With PBE, we obtain for the (001) face of B19 WIr (14.6-Å-thick slab) a density of states within about 0.2 eV of the Fermi level of 0.804 states/eV per atom. With PBE, we obtain for the (010) face of TiTaSiGe (Cm, No. 8) (7.1-Å-thick slab) a density of states within about 0.2 eV of the Fermi level of 0.802 states/eV per atom. With LDA, we obtain for a thin (10-10)-oriented layer of VP (approx. thickness 8 Å, Se instead of the outermost P) a density of states within about 0.2 eV of the Fermi level of 1.057 states/eV per atom and a largest spin moment on one atom of 0.000 μB. With PBEsol, we obtain for the (001) surface of EuO (Fm-3m) (9.9 Å film) (remark: doubtful) a density of states within about 0.2 eV of the Fermi level of 0.765 states/eV per atom and a spin polarisation near the Fermi level of 85.48 %. With LDA, we obtain for the (100) surface of Hf3Si2 (P4/mbm) (14.0 Å film) a density of states within about 0.2 eV of the Fermi level of 0.869 states/eV per atom. Calculations on the (110) face of LiMg2Ag (Fm-3m, No. 225) (4.7-Å-thick slab) with PBE yield a density of states within about 0.2 eV of the Fermi level of 0.584 states/eV per atom. With r2SCAN, we obtain for the (110) surface of Ti2VN3 (I4/mmm) (8.3 Å film) a density of states within about 0.2 eV of the Fermi level of 0.485 states/eV per atom. With r2SCAN, we obtain for the (11-20) face of AgIn (P-6m2, No. 187) (6.5-Å-thick slab) a density of states within about 0.2 eV of the Fermi level of 0.379 states/eV per atom.